DFT results

With PBEsol, we obtain for the (112̄0) surface plane of YLa₃O₆ [P3m1, No. 156] (3.8-Å-thick slab) a valence band maximum below the vacuum level of 4.23 eV.
In experiments on MgO (Fm-3m), the ionisation energy is 6.7 eV (MIES). Calculations on the (101̄0) surface plane of wurtzite MgO [P6₃mc, No. 186] (14.3-Å-thick slab) with r²SCAN yield a valence band maximum below the vacuum level of 5.63 eV.